We ran SevenNet-0+D3(BJ) (machine-learned potential) on tetragonal As₄Ga₂SiZn (space group I4̄2m, No. 121) and found that its VRH shear modulus G is 22.10 GPa, its Hill Young's modulus EH is 59.46 GPa, its c11 is 84.43 GPa, its c12 is 55.61 GPa, its c13 is 53.24 GPa and its c33 is 83.63 GPa.
We ran r²SCAN on the (110) face of cubic AcO₆OsRb₂ (space group Fm3̄m, No. 225) (6.1 Å thick film) and found that its surface formation energy is 0.78 J m⁻².
When rhombohedral Ag₆Cu (space group R3̄, No. 148) is calculated with PET-OMAD-S (machine-learned potential), the c44 is 30.93 GPa, the VRH Poisson's ratio is 0.360, the aggregate compressional wave velocity VP is 3.936 km/s, the speed of sound (shear waves, polycrystal) is 1.840 km/s and the Debye temperature (elastic) is 245.2 K.
When a neutral Hf monovacancy in rhombohedral Ge₂HfZr (space group R3̄m, No. 166) (52 atoms per supercell) is calculated with HSE03, the mean density of states in a window of roughly ±0.4 eV centred on EF is 0.279 states/eV per atom.
When the (101̄0) face of hexagonal AuCuO₂ (space group P6₃/mmc, No. 194) (10.3 Å thick film) is calculated with optPBE-vdW, the magnetization M is 0.00 μB per atom.
We ran r²SCAN on the (010) surface of Ba2Cu2BiS5 (space group C2/m) (4.0 Å film) and found that its surface formation energy is 0.42 J m⁻².
When substitutional In on the Mg site in tetragonal AgCa₃Mg₂ (space group P4/mmm, No. 123) (site fraction 1/8) is calculated with r²SCAN, the mean density of states in a window of roughly ±0.4 eV centred on EF is 0.693 states/eV per atom.
When BaLaO2I (space group I4mm) is calculated with DD-RSH-CAM, the calculated E_gap is 5.60 eV.
We ran HSE12s on substitutional Rh on the Nb site in D022 Al₃Nb (site fraction 1/9) and found that its mean density of states in a window of roughly ±0.4 eV centred on EF is 0.132 states/eV per atom.
We ran HSE on a neutral H interstitial in Y3InO (space group P63/mmc) (30-atom cell) and found that its mean density of states in a window of roughly ±0.4 eV centred on EF is 0.662 states/eV per atom.
When the (112̄0) face of rhombohedral CGeSi₈ (space group R3m, No. 160) (3.7 Å thick film) is calculated with r²SCAN, the conduction band minimum below the vacuum level is 4.60 eV.
When monoclinic Cd₃S₂Te₆Zn₅ (space group Cm, No. 8) is calculated with r²SCAN, the lattice parameter a is 29.18 Å, the lattice parameter b is 4.306 Å and the c lattice constant is 7.518 Å.
When the (100) surface of GeO2 (space group Pnma) (7.2 Å film) is calculated with HSE12, the conduction band minimum below the vacuum level is 3.38 eV.
When monoclinic Ca₂Pt₂Sn (space group C2/m, No. 12) is calculated with HSE, the mean density of states in a window of roughly ±0.4 eV centred on EF is 0.352 states/eV per atom.
We ran BEEF-vdW on tetragonal Al₂InRh₈Sc₄Tl (space group I4/mmm, No. 139) and found that its mean density of states in a window of roughly ±0.4 eV centred on EF is 0.345 states/eV per atom and its mixing enthalpy with respect to P4/mmm Sc₂Rh₄InAl and P4/mmm Sc₂Rh₄TlAl is 0.269 meV per atom.
When the (100) surface of SrAu4ZnIn (space group I-4m2) (7.1 Å film) is calculated with GGA-PBEsol (remark: doubtful), the mean density of states in a window of roughly ±0.2 eV centred on EF is 0.325 states/eV per atom.